Calculated properties

Q: What does DFT-r2SCAN give for Nb4FeCo (I422)?
A: The bulk modulus is 181 GPa.